With HSE06, we obtain for the point defect Cuᵢ[0] in ordered Ga₀.₆Al₀.₄P₀.₆Sb₀.₄ (#8) (supercell size: 30 atoms, reference: pure elements) (remark: doubtful: it includes the strain energy of another functional's geometry) a defect formation enthalpy ΔHf of 1.87 eV.
With BEEF-vdW, we obtain for the point defect Fe_Cr in intermetallic MoCr₄Pt (#216) (site fraction 1/16) a DOS within ~0.4 eV of EF of 1.000 states/eV per atom.
Calculations on the (001) surface of Ta2NiSi2 (C2/m) (8.0 Å film) with HSE06 yield a DOS within ~0.2 eV of EF of 0.322 states/eV per atom.
With PBEsol, we obtain for a (110)-oriented film of intermetallic LaYInGa (around 8 Å in thickness) a WF of 3.46 eV.
Calculations on the (101) surface of BaSr2Fe2O6 (I4/mmm) (11.3 Å film) with PBEsol (remark: not the ground state) yield a WF of 3.30 eV.
With PBEsol, we obtain for a (11-20) slab of potassium scandium selenide (KScSe₂) (#160) (5.9 Å thick film) a computed minimum direct band gap of 1.286 eV.
Calculations on the point defect Sn_Al (next to 3 Al, 1 Hf and 12 Mn) in intermetallic HfMn₈Al₃ (#156) (site fraction 1/9) with r²SCAN (remark: doubtful: the cells may be in different spin or electronic states, so their differences needn't come from the stated change) yield an a-axis length of 4.946 Å, a c of 7.898 Å, an average of the 16 shortest interatomic distances from the doping site of 2.950 Å and a volume change per atom of 0.086 %.
With MACE-MPA-0 (machine-learned potential), we obtain for a (001) slab of rubidium vanadium selenide (Rb₂VSe₅) (#5) (4.9 Å thick film) (remark: not the ground state) a γ_surf of 0.23 J/m^2.